Task: estimate the harmonic transition-state theory on rev-vdW-DF2 result for the reaction HCl* → Cl* + H* on Ru/Si-terminated CsCl-type RuSi(110) precovered with 6.2 P per nm² (0.97 nm² cell) (remark: this method missed its lab check on clean surfaces' barriers; the surface itself rearranges).
Answer: 300 °C reverse rate constant per site at unit coverages, log10(k/s⁻¹) 6.7

Q: What does harmonic transition-state theory on r2SCAN+rVV10//rev-vdW-DF2 give for the dissociation of adsorbed SiH4 into adsorbed SiH3 and H on W-covered, Si-terminated tetragonal WSi2(112) (18.5 W nm⁻²) (1.24 nm² cell) (remark: the same calculation in rev-vdW-DF2 missed its lab check on clean surfaces' barriers; an adsorbed state may be short-lived; the surface itself rearranges; the layer rearranges into a higher form than its reference, and a lower one may exist; the layer is metastable; only an estimate, as no saddle converged)?
A: The 300 °C reverse rate constant per site at unit coverages, log10(k/s⁻¹) is -1.2.

Task: estimate the harmonic transition-state theory on optB88-vdW//rev-vdW-DF2 result for H2* → 2 H* on Al/Rh-terminated RhAl(110) with 3.0 N(CH3)2 per nm² preadsorbed (1.01 nm² cell) (remark: the same calculation in rev-vdW-DF2 missed its lab check on clean surfaces' barriers).
Answer: 300 °C reverse rate constant per site at unit coverages, log10(k/s⁻¹) 6.0 and log10 of the reactive sticking probability at 300 °C, assuming no blocking by the layer -0.3

Q: What does harmonic transition-state theory on r2SCAN+rVV10//rev-vdW-DF2 give for the reaction SiH2I2* → SiHI2* + H* on Si-terminated IrSi(011) (axes b < a < c) precovered with 4.4 PF3 per nm² (1.57 nm² cell) (remark: the same calculation in rev-vdW-DF2 missed its lab check on clean surfaces' barriers; an adsorbed state may be short-lived; the barrier may be too low, as DFT didn't follow the whole path)?
A: The 300 °C reverse rate constant per site at unit coverages, log10(k/s⁻¹) is -0.5.

Task: estimate the harmonic transition-state theory on optB88-vdW//rev-vdW-DF2 result for the reaction ScCp3* + H* → ScCp2* + CpH* on Sc/Si-terminated ScSi(010) (axes c < a < b) (remark: the same calculation in rev-vdW-DF2 missed its lab check on barriers; the barrier may be far too high, as the path may not begin at the reactant's lowest pose; only an estimate, as no saddle converged).
Answer: 300 °C reverse rate constant per site at unit coverages, log10(k/s⁻¹) 5.8

Task: estimate the harmonic transition-state theory on RPBE//rev-vdW-DF2 result for the surface reaction Si3H8* + F* ⟶ SiH3SiH2SiH2* + HF* over a ZrSi2(021) slab with Si termination, in the c < a < b axis setting (remark: the path may rise further; a lower path, on which other bonds change too, may exist; only an estimate, as no saddle converged).
Answer: 300 °C reverse rate constant per site at unit coverages, log10(k/s⁻¹) 6.2

Task: estimate the harmonic transition-state theory on r2SCAN+rVV10//rev-vdW-DF2 result for the reaction MoH2Cp2* + H* → MoH2(Cp)* + CpH* on Mo(110) (remark: the same calculation in rev-vdW-DF2 missed its lab check on barriers; the saddle is only one stage's, and another may be higher; the barrier may be far too high, as the path may not begin at the reactant's lowest pose; DFT didn't follow the whole path).
Answer: 300 °C reverse rate constant per site at unit coverages, log10(k/s⁻¹) 6.0

Q: What does harmonic transition-state theory on optB88-vdW//rev-vdW-DF2 give for the elementary step Al(CH3)3* → Al(CH3)2* + CH3* on Al3Sc(111) (Al/Sc termination) precovered with 4.3 N(CH3)2 per nm² (1.16 nm² cell) (remark: the same calculation in rev-vdW-DF2 missed its lab check on clean surfaces' barriers; the saddle has no imaginary mode on a rigid slab; the layer rearranges into a higher form than its reference, and a lower one may exist; the barrier may be too low, as DFT didn't follow the whole path)?
A: The 300 °C reverse rate constant per site at unit coverages, log10(k/s⁻¹) is 1.2 and the log10 of the reactive sticking probability at 300 °C, assuming no blocking by the layer is -9.9.

Task: estimate the harmonic transition-state theory on RPBE//rev-vdW-DF2 result for the reaction TiCpCl3* + SiH3* → TiCpCl2* + SiH3Cl* on Si/Ti-terminated Ti5Si3(0001) (remark: the program warned about an electronic state; an adsorbate's ring lies on the surface, and has nearly left its metal).
Answer: 300 °C reverse rate constant per site at unit coverages, log10(k/s⁻¹) -12.7

Task: estimate the harmonic transition-state theory on rev-vdW-DF2 result for the reaction W(Cp)* → W(cyclo[CCHCHCHCH])* + H* on W(110) (remark: this method missed its lab check on barriers; an adsorbate's ring lies on the surface, and has nearly left its metal).
Answer: 300 °C reverse rate constant per site at unit coverages, log10(k/s⁻¹) 4.0

Task: estimate the harmonic transition-state theory on RPBE//rev-vdW-DF2 result for O2* splitting into 2 O* on Ru(0001) precovered with 1.3 hfac per nm² (1.59 nm² cell, hfac: hexafluoroacetylacetonate) (remark: no saddle was found on the path).
Answer: 300 °C reverse rate constant per site at unit coverages, log10(k/s⁻¹) -20.1

Task: estimate the harmonic transition-state theory on RPBE//rev-vdW-DF2 result for BH3(a) → BH2(a) + H(a) on Ir(211) precovered with 1.6 hexafluoroacetylacetonato ligands/nm² (1.82 nm² cell, hfac: hexafluoroacetylacetonate) (remark: an adsorbed state may be short-lived; no saddle, as the path falls straight to the products; may be too fast, as any rise to the separated fragments isn't counted; a reactant or product has no intact minimum; further bonds break past the saddle).
Answer: 300 °C reverse rate constant per site at unit coverages, log10(k/s⁻¹) 10.5

Q: What does harmonic transition-state theory on optB88-vdW//rev-vdW-DF2 give for the reaction Hf(CH3O)(MeCp)2(NH2)* → Hf(CH3OH)(MeCp)2(NH)* on Hf/N-terminated HfN(100) (remark: the same calculation in rev-vdW-DF2 missed its lab check on barriers; a pose with a barely broken bond is lower; the barrier may be far too high, as the path may not begin at the reactant's lowest pose)?
A: The log10(k_−1/s⁻¹), reverse step, T = 300 °C is 5.2.

Task: estimate the harmonic transition-state theory on rev-vdW-DF2 result for the reaction MoF6* + SiI3* → MoF5* + SiFI3* on Si-terminated hexagonal MoSi2(10-11) (remark: this method missed its lab check on barriers; the surface itself rearranges; a much lower path may exist; only an estimate, as no saddle converged; further bonds break past the saddle).
Answer: 300 °C reverse rate constant per site at unit coverages, log10(k/s⁻¹) -2.1

Q: What does harmonic transition-state theory on r2SCAN+rVV10//rev-vdW-DF2 give for the elementary step SiH2Cl2* → SiH2Cl* + Cl* on the Co/Si-terminated CoSi(100) surface precovered by 0.6 iPr-dad nm⁻² (1.56 nm² cell, iPr-dad: 1,4-diisopropyl-1,4-diazabutadiene) (remark: the same calculation in rev-vdW-DF2 missed its lab check on clean surfaces' barriers; the energy of spin polarization is rev-vdW-DF2's; the barrier may be far too high, as the path may not begin at the reactant's lowest pose; the slab's lower magnetic state isn't used)?
A: The 300 °C reverse rate constant per site at unit coverages, log10(k/s⁻¹) is 5.0.

Task: estimate the harmonic transition-state theory on RPBE//rev-vdW-DF2 result for the reaction Si2H6* → SiH3SiH2* + H* on Si-terminated PtSi(011) (axes b < a < c) precovered with 17.7 Pt per nm² (1.58 nm² cell) (remark: a pose with a barely broken bond is lower; an adsorbed state may be short-lived; no saddle, as the path falls straight to the products; may be too fast, as any rise to the separated fragments isn't counted; a reactant or product has no intact minimum).
Answer: 300 °C reverse rate constant per site at unit coverages, log10(k/s⁻¹) -0.7

Q: What does harmonic transition-state theory on RPBE//rev-vdW-DF2 give for the reaction Rh(C2H4)2(Cp)* + O* → Rh(C2H4)2* + cyclo[CH(O)CHCHCHCH]* on Rh(100) (remark: the saddle is only one stage's, and another may be higher; DFT didn't follow the whole path)?
A: The 300 °C reverse rate constant per site at unit coverages, log10(k/s⁻¹) is -6.0.

Task: estimate the harmonic transition-state theory on optB88-vdW//rev-vdW-DF2 result for the surface reaction SiH2Cl2* ⟶ SiH2Cl* + Cl* over Si-terminated MnP-type RhSi (011) (b < a < c) bearing 12.6 Si per nm² of precoverage (1.58 nm² cell) (remark: the same calculation in rev-vdW-DF2 missed its lab check on clean surfaces' barriers; the surface itself rearranges; the search may have missed a lower arrangement of the layer).
Answer: 300 °C reverse rate constant per site at unit coverages, log10(k/s⁻¹) 0.1

Q: What does harmonic transition-state theory on rev-vdW-DF2 give for the surface reaction MoO(a) → Mo(a) + O(a) over Si-terminated Mo3Si(110) precovered by Si at 14.8 per nm² (1.35 nm² cell) (remark: this method missed its lab check on clean surfaces' barriers; the surface itself rearranges; the layer has a lower arrangement that the search missed; the barrier may be too high, as the path starts above the reactants' lowest state; the saddle has no imaginary mode on a rigid slab; a lower path, on which other bonds change too, may exist)?
A: The 300 °C reverse rate constant per site at unit coverages, log10(k/s⁻¹) is 1.2.

Q: What does harmonic transition-state theory on optB88-vdW//rev-vdW-DF2 give for the conversion of adsorbed AlH(CH3)2Cl and adsorbed NiCl into adsorbed AlH(CH3)Cl and adsorbed Ni(CH3)Cl on Al-terminated NiAl(100) (remark: the same calculation in rev-vdW-DF2 missed its lab check on barriers)?
A: The 300 °C reverse rate constant per site at unit coverages, log10(k/s⁻¹) is 4.7.

Q: What does harmonic transition-state theory on r2SCAN+rVV10//rev-vdW-DF2 give for the surface reaction Mo(NH3)I4(ads) → Mo(NH3)I3(ads) + I(ads) on the Mo/N-terminated (001) plane of β-Mo2N (remark: the same calculation in rev-vdW-DF2 missed its lab check on barriers; may include the slab's own magnetism; close to its periodic image, so may depend on the cell's size; no saddle, as the path falls straight to the products; a reactant or product has no intact minimum; further bonds break past the saddle)?
A: The 300 °C reverse rate constant per site at unit coverages, log10(k/s⁻¹) is 10.4.

Q: What does harmonic transition-state theory on rev-vdW-DF2 give for the reaction SiH2Cl2* → SiHCl2* + H* on Si-terminated C54-TiSi2(111) precovered with 4.4 CH3CH(CH3)O per nm² (1.36 nm² cell) (remark: this method missed its lab check on clean surfaces' barriers; the surface itself rearranges; the layer rearranges into a higher form than its reference, and a lower one may exist; an adsorbed state may be short-lived; the layer has a lower arrangement that the search missed; counts from the reactant's rearranged layer; the top may be too high, as its layer is in a higher form than the reactant's; the search may have missed a lower arrangement of the layer; getting through the layer probably has a higher barrier)?
A: The 300 °C reverse rate constant per site at unit coverages, log10(k/s⁻¹) is 7.1.

Task: estimate the harmonic transition-state theory on optB88-vdW//rev-vdW-DF2 result for the reaction CH2CH(CH2)NC(CH2)NC(CH2)CH2* → CH2C(CH2)NC(CH2)N* + CH2CHCH2* on Ni/Si-terminated NiSi(010) (axes b < a < c) (remark: the same calculation in rev-vdW-DF2 missed its lab check on barriers; the surface itself rearranges).
Answer: 300 °C reverse rate constant per site at unit coverages, log10(k/s⁻¹) 6.1

Q: What does harmonic transition-state theory on optB88-vdW//rev-vdW-DF2 give for the reaction CN* → C* + N* on Al/Co-terminated CoAl(110) precovered with 4.4 N per nm² (0.91 nm² cell) (remark: the same calculation in rev-vdW-DF2 missed its lab check on clean surfaces' barriers; the program warned about an electronic state; the layer rearranges into a higher form than its reference, and a lower one may exist; the surface itself rearranges)?
A: The 300 °C reverse rate constant per site at unit coverages, log10(k/s⁻¹) is 5.5.

Task: estimate the harmonic transition-state theory on r2SCAN+rVV10//rev-vdW-DF2 result for the reaction AlH2(EtCp)* → AlH2* + (EtCp)* on Al-terminated Ni2Al3(10-11) (remark: the same calculation in rev-vdW-DF2 missed its lab check on barriers).
Answer: 300 °C reverse rate constant per site at unit coverages, log10(k/s⁻¹) 4.8 and base-10 logarithm of the reactive sticking coefficient at 300 °C 0.0

Task: estimate the harmonic transition-state theory on RPBE//rev-vdW-DF2 result for TaI2* → TaI* + I* on Al-terminated Al3Ta(110) with 17.2 Al/nm² preadsorbed (1.4 nm² cell) (remark: the surface itself rearranges; an adsorbed state may be short-lived; the products may have a lower form, or attract).
Answer: 300 °C reverse rate constant per site at unit coverages, log10(k/s⁻¹) 13.1

Task: estimate the harmonic transition-state theory on rev-vdW-DF2 result for the elementary step Al(CH3)2Cl* + RuCl2(CO)3* → Al(CH3)2Cl2* + RuCl(CO)3* on Al/Ru-terminated RuAl(110) (remark: this method missed its lab check on barriers; a bond is so stretched that an adsorbate may be little more than its pieces; only an estimate, as no saddle converged; further bonds break past the saddle).
Answer: 300 °C reverse rate constant per site at unit coverages, log10(k/s⁻¹) 9.5

Task: estimate the harmonic transition-state theory on rev-vdW-DF2 result for the reaction Cu(P(CH3)3)(Cp)* + H* → Cu(P(CH3)3)* + CpH* on Al/Cu-terminated θ-CuAl2(101) (remark: this method missed its lab check on barriers; only an estimate, as no saddle converged).
Answer: 300 °C reverse rate constant per site at unit coverages, log10(k/s⁻¹) 3.6

Task: estimate the harmonic transition-state theory on RPBE//rev-vdW-DF2 result for the reaction Ti(N(CH3)2)3(Cp)* → Ti(CH3NCH2)(N(CH3)2)2(Cp)* + H* on Si-terminated TiSi(210) (axes b < c < a) (remark: the barrier may be too low, as DFT didn't follow the whole path).
Answer: 300 °C reverse rate constant per site at unit coverages, log10(k/s⁻¹) 13.1 and base-10 logarithm of the reactive sticking coefficient at 300 °C -22.4

Q: What does harmonic transition-state theory on RPBE//rev-vdW-DF2 give for dissociation of adsorbed Si2H6 into adsorbed SiH3SiH2 and adsorbed H on Ni-terminated δ-Ni2Si(100), axes ordered b < a < c, at a CH2CHCH2 precoverage of 2.9 nm⁻² (1.05 nm² cell) (remark: the layer rearranges into a higher form than its reference, and a lower one may exist; an adsorbate has partly split)?
A: The 300 °C reverse rate constant per site at unit coverages, log10(k/s⁻¹) is 11.7.

Task: estimate the harmonic transition-state theory on r2SCAN+rVV10//rev-vdW-DF2 result for the reaction Al(CH3)Cl2* → AlCl2* + CH3* on Co(0001) (remark: the same calculation in rev-vdW-DF2 missed its lab check on barriers; the barrier may be far too high, as the path may not begin at the reactant's lowest pose; no saddle, as the path falls straight to the products).
Answer: 300 °C reverse rate constant per site at unit coverages, log10(k/s⁻¹) 9.7 and base-10 logarithm of the reactive sticking coefficient at 300 °C 0.0

Q: What does harmonic transition-state theory on rev-vdW-DF2 give for the reaction Pt(CH3)3(Cp)* → Pt(CH2)(CH3)2(Cp)* + H* on Pt(111) (remark: this method missed its lab check on barriers; an adsorbate's ring lies on the surface, and has nearly left its metal)?
A: The 300 °C reverse rate constant per site at unit coverages, log10(k/s⁻¹) is -7.5.